Q: What does r2SCAN+rVV10 give for the reaction Si-O + HCl → Si-Cl + H-O of one molecule with one Si-O bond in Si32P4O74 supercell representing PSG with Si/P = 8 (pre-reaction complex at a representative 1.63 Å Si–O bond, attacked Si coordinated by 4 O, leaving O by 2 Si at 156° to that bond) (remark: the glass is a bond-switching model)?
A: The distance from the attacked Si to the leaving O is 1.63 Å, the distance from the attacked Si to the molecule's Cl is 4.27 Å, the distance from the molecule's Cl to the transferred H is 1.29 Å and the distance from the leaving O to the transferred H is 3.92 Å.

Task: estimate the r2SCAN+rVV10 result for the reaction Si-O + HCl → Si-Cl + H-O of one molecule with one Si-O bond in CH2-bridged OSG (SiCOH) with CH2 at 25% of the bridging sites (modeled as Si32C16O48H32) (molecule alongside, prior to cleavage of one 1.63 Å bond selected for a low saddle-point energy, between the attacked Si (bonded to 2 O, 2 C) and the leaving O (bonded to 2 Si, bond angle 134°)) (remark: the glass is a bond-switching model).
Answer: distance from the attacked Si to the leaving O 1.63 Å, distance from the attacked Si to the molecule's Cl 5.24 Å, distance from the molecule's Cl to the transferred H 1.30 Å and distance from the leaving O to the transferred H 4.05 Å

Q: What does r2SCAN+rVV10 give for the reaction Si-O + H2 → Si-H + H-O of one molecule with one Si-O bond in SiO2 glass (pre-reaction complex at one 1.65 Å bond chosen for a low-energy transition state, attacked Si bonded to 4 O, leaving O bonded to 2 Si, Si–O–Si angle 157°) (remark: a learned potential made the glass)?
A: The distance from the attacked Si to the leaving O is 1.65 Å, the distance from the attacked Si to the molecule's attacking H is 3.30 Å, the distance from the molecule's attacking H to the transferred H is 0.74 Å and the distance from the leaving O to the transferred H is 2.53 Å.

Q: What does r2SCAN+rVV10 give for the reaction Si-O + HBr → Si-Br + H-O of one molecule with one Si-O bond in OSG (SiCOH) with one methyl group per Si atom (modeled as Si22C22O33H66) (at one 1.64 Å bond picked for a low transition state, with the attacked Si bonded to O at 1.62, O at 1.64, O at 1.65 and C at 1.84 Å, and the leaving O to 2 Si at an angle of 127° to the bond, in the product) (remark: the glass is a bond-switching model)?
A: The distance from the attacked Si to the leaving O is 3.37 Å, the distance from the attacked Si to the molecule's Br is 2.27 Å, the distance from the molecule's Br to the transferred H is 2.32 Å and the distance from the leaving O to the transferred H is 0.97 Å.

Task: estimate the r2SCAN+rVV10 result for the reaction Si-O + HBr → Si-Br + H-O of one molecule with one Si-O bond in amorphous porous organosilicate (SiCOH) with a 2:3 molar ratio of methyl groups to silicon (Si27C18O45H54 structural model) (at one 1.63 Å bond picked for a low product, with the attacked Si bonded to 3 O and 1 C, and the leaving O to 2 Si at an angle of 151° to the bond, in the product) (remark: the glass is a bond-switching model).
Answer: distance from the attacked Si to the leaving O 4.50 Å, distance from the attacked Si to the molecule's Br 2.25 Å, distance from the molecule's Br to the transferred H 2.48 Å and distance from the leaving O to the transferred H 0.97 Å

Q: What does r2SCAN+rVV10 give for the reaction Si-O + H2O → Si-OH + H-O of one molecule with one Si-O bond in Si36F8O68 model of FSG (SiOF) containing 7 atom % F (at one 1.63 Å bond picked for a low transition state and for a low product, with the attacked Si bonded to 4 O, and the leaving O to 2 Si at an angle of 123° to the bond, in the product) (remark: the glass is a bond-switching model)?
A: The distance from the attacked Si to the leaving O is 3.16 Å, the distance from the attacked Si to the molecule's O is 1.64 Å, the distance from the molecule's O to the transferred H is 1.70 Å and the distance from the leaving O to the transferred H is 0.98 Å.

Q: What does r2SCAN+rVV10 give for the reaction Si-OH + HCl → Si-Cl + H2O of one molecule with one Si-OH bond in SiO2 glass with six Si atoms per OH group (represented by Si36O75H6) (at one 1.62 Å bond picked as typical, with the attacked Si bonded to 4 O, and the leaving O to 1 H and 1 Si at an angle of 122° to the bond, with the molecule beside it, before it reacts) (remark: the glass is a bond-switching model)?
A: The distance from the attacked Si to the leaving O is 1.62 Å, the distance from the attacked Si to the molecule's Cl is 3.82 Å, the distance from the molecule's Cl to the transferred H is 1.29 Å and the distance from the leaving O to the transferred H is 4.79 Å.

Q: What does r2SCAN+rVV10 give for the reaction Si-O + H2O → Si-OH + H-O of one molecule with one Si-O bond in methyl-terminated OSG (SiCOH) with Me/Si ≈ 0.33 (Si30C10O55H30 cell) (pre-reaction complex at a representative 1.6 Å Si–O bond, attacked Si coordinated by 4 O, leaving O by 2 Si at 164° to that bond) (remark: the glass is a bond-switching model)?
A: The distance from the attacked Si to the leaving O is 1.60 Å, the distance from the attacked Si to the molecule's O is 3.83 Å, the distance from the molecule's O to the transferred H is 0.97 Å and the distance from the leaving O to the transferred H is 3.61 Å.

Task: estimate the r2SCAN+rVV10 result for the reaction Si-O + H2 → Si-H + H-O of one molecule with one Si-O bond in H-free amorphous silicon oxycarbide with 9 at.% C (Si42C10O64 model) (in the product state for one 1.7 Å bond selected for its low-energy transition state, attacked Si coordinated to 3 O and 1 C, leaving O to 2 Si at 125° to that bond) (remark: the glass is a bond-switching model).
Answer: distance from the attacked Si to the leaving O 3.07 Å, distance from the attacked Si to the molecule's attacking H 1.47 Å, distance from the molecule's attacking H to the transferred H 2.46 Å and distance from the leaving O to the transferred H 0.97 Å

Q: What does r2SCAN+rVV10 give for the reaction Si-O + H2 → Si-H + H-O of one molecule with one Si-O bond in borophosphosilicate glass (Si28B6P4O75, B:P:Si = 3:2:14) (at one 1.62 Å bond picked for a low product, with the attacked Si bonded to 4 O, and the leaving O to 1 B and 1 Si at an angle of 121° to the bond, in the product) (remark: the glass is a bond-switching model; other bonds change too)?
A: The distance from the attacked Si to the leaving O is 2.99 Å, the distance from the attacked Si to the molecule's attacking H is 1.45 Å, the distance from the molecule's attacking H to the transferred H is 3.32 Å and the distance from the leaving O to the transferred H is 0.97 Å.

Task: estimate the r2SCAN+rVV10 result for the reaction Si-O + HF → Si-F + H-O of one molecule with one Si-O bond in amorphous SiO_x (x = 1.75) in a supercell of composition Si40O70 (pre-reaction complex at a representative 1.62 Å Si–O bond, attacked Si coordinated by 4 O, leaving O by 2 Si at 135° to that bond) (remark: the glass is a bond-switching model).
Answer: distance from the attacked Si to the leaving O 1.64 Å, distance from the attacked Si to the molecule's F 3.79 Å, distance from the molecule's F to the transferred H 0.95 Å and distance from the leaving O to the transferred H 1.73 Å